Cd3CuO4 in C2/m, start: HSE06
functional: spin-polarised G₀W₀@HSE06 (with r2SCAN+U's spin-orbit coupling added)
G0W0(HSE06) quasiparticle gap including SOC: 1.83 eV
CBM spin splitting (G0W0+SOC, HSE06 starting point): 0.00 eV
energy of the lowest unoccupied d state above the CBM (G0W0 on HSE06, with SOC): 2.04 eV

Fe6GeO8 in R-3, start: HSE06
functional: spin-polarised G₀W₀@HSE06 (with PBEsol+U's spin-orbit coupling added)
G0W0(HSE06) quasiparticle gap including SOC: 2.80 eV
CBM spin splitting (G0W0+SOC, HSE06 starting point): 0.09 eV
energy of the lowest unoccupied d state above the CBM (G0W0 on HSE06, with SOC): 1.04 eV

FeO3V in R-3, start: HSE06
functional: spin-polarised G₀W₀@HSE06 (with r2SCAN+U's spin-orbit coupling added)
G0W0(HSE06) quasiparticle gap including SOC: 1.66 eV
CBM spin splitting (G0W0+SOC, HSE06 starting point): 1.88 eV
energy of the lowest unoccupied d state above the CBM (G0W0 on HSE06, with SOC): 0.00 eV

Fe2GaO6V in R3, start: HSE06
functional: spin-polarised G₀W₀@HSE06 (with r2SCAN+U's spin-orbit coupling added)
G0W0(HSE06) quasiparticle gap including SOC: 2.23 eV
CBM spin splitting (G0W0+SOC, HSE06 starting point): 1.76 eV
energy of the lowest unoccupied d state above the CBM (G0W0 on HSE06, with SOC): 0.00 eV

Cd4CuO5 in P-1, start: HSE06
functional: spin-polarised G₀W₀@HSE06 (with r2SCAN+U's spin-orbit coupling added)
G0W0(HSE06) quasiparticle gap including SOC: 1.74 eV
CBM spin splitting (G0W0+SOC, HSE06 starting point): 0.00 eV
energy of the lowest unoccupied d state above the CBM (G0W0 on HSE06, with SOC): 2.03 eV

Cu2MgO4 in Fd-3m, start: HSE06
functional: spin-polarised G₀W₀@HSE06 (with r2SCAN+U's spin-orbit coupling added)
G0W0(HSE06) quasiparticle gap including SOC: 2.59 eV
CBM spin splitting (G0W0+SOC, HSE06 starting point): 3.30 eV
energy of the lowest unoccupied d state above the CBM (G0W0 on HSE06, with SOC): 0.00 eV

Zn7FeScO10 in R3m, start: HSE06
functional: spin-polarised G₀W₀@HSE06 (with r2SCAN+U's spin-orbit coupling added)
G0W0(HSE06) quasiparticle gap including SOC: 3.78 eV
CBM spin splitting (G0W0+SOC, HSE06 starting point): 0.00 eV
energy of the lowest unoccupied d state above the CBM (G0W0 on HSE06, with SOC): 0.42 eV

CuLiO2 in Fd-3m, start: HSE06
functional: spin-polarised G₀W₀@HSE06 (with r2SCAN+U's spin-orbit coupling added)
G0W0(HSE06) quasiparticle gap including SOC: 2.65 eV
CBM spin splitting (G0W0+SOC, HSE06 starting point): 4.15 eV
energy of the lowest unoccupied d state above the CBM (G0W0 on HSE06, with SOC): 0.00 eV